Compound	Symmetry	Method	L*	CIELAB a*	b*	CIELAB chroma C*
CaMgZnIn	F-43m	r²SCAN	90	-5	16	17
Au2SnTe3	Imm2	r²SCAN+rVV10	65	0.00	-3	3
Sc5PdPt4	P4/mmm	r²SCAN	77	-7	43	44
SrSc2In9	P4/mmm	r²SCAN	87	0.00	6	6